diffusion of the interstitial H along the Σ3 (112)[1-10] symmetric tilt grain boundary in fluorite CoSi2; PBEsol (remark: not checked against measurements); segregation energy relative to the same defect in bulk CoSi2 (negative = favourable) -0.44 eV